DFT results

Compound & Symmetry & System & Functional & d$_{min}$(Ru–O), q = -2 [angstrom] & Ruthenium displacement from the lattice site in the -2 charge state [angstrom] \\
\hline
rhombohedral BaTiO$_3$ & R3m, no. 160 & substitutional Ru impurity at the Ti site ($\mathrm{Ru_{Ti}}$) & r2SCAN meta-GGA & 2.09 & 0.13 \\